Calculated properties

## amorphous InGaZnO4 of low density (5.53 g/cm³), Zn atom (bonded to 3 O at 1.79 to 1.93 Å), defect-free, quenched sample 3
LAK on r2SCAN geometries results
remark: such values missed their lab check; a learned potential made the glass
⁶⁷Zn quadrupolar coupling constant C_Q: 52.2 MHz